cluster of 2 Sn atoms on TiN(111) where the next N layer is replaced in full by NH, lowest-lying isomer found, unreacted with the support; RPBE (remark: the same calculation in r2SCAN+rVV10 missed its lab check; an idealized termination); binding energy per atom against isolated adatoms (positive if bound): -0.26 eV; energy to detach one atom as an isolated adatom: -0.52 eV; binding energy per atom against free atoms (positive if bound): 1.45 eV
Mo_2 cluster on NH₂/H-terminated Si(100)-(2×1) (one NH₂ and one H per dimer, all NH₂ on the same side of the dimer row), minimum-energy geometry found, adsorbate–surface reaction allowed; GGA-PBEsol (remark: the same calculation in r2SCAN+rVV10 missed its lab check; may include a change of the surface itself; an atom lies within the surface; includes the cost of raising sunken adatoms to the surface; it reacts with the surface, and a lower structure may well be missing); binding energy per atom against isolated adatoms (positive if bound): 0.24 eV